{"compound": "A-type La2O3", "system": "nearest-neighbor Ge_La–Y_La pair", "method": "DFT-HSE06", "remark": "the host may rearrange around Ge_La–Y_La(-3); shallow levels aren't counted", "lowest stable charge [e]": -3}